BaMoAs2O8 in #12 was studied in GGA-PBEsol, where its mean interatomic distance between arsenic and its 4 nearest neighbouring atoms equals 1.720 Å.